Computed values

Compound & Case & Method & Remark & Harmonic wavenumber [cm⁻¹] \\
\hline
hydroxylated (101) face of α-cristobalite SiO₂ with 4.9 OH nm⁻² present as single silanols & band of the O-H stretch of weakly hydrogen-bonded OH bonded to Hf and Si (one mode per cell) at the reacting site after the step B-O-H* + HfCl4 → B-O-HfCl3* + HCl (earlier: BCl3 binds at O-H and loses Cl as HCl, then H2O replaces the grafted group's Cl with OH, releasing HCl (twice)), in-plane cell area of 1.6 nm² & GGA-PBEsol & such values missed their lab check in r2SCAN+rVV10; the product may have lower forms & 3392 \\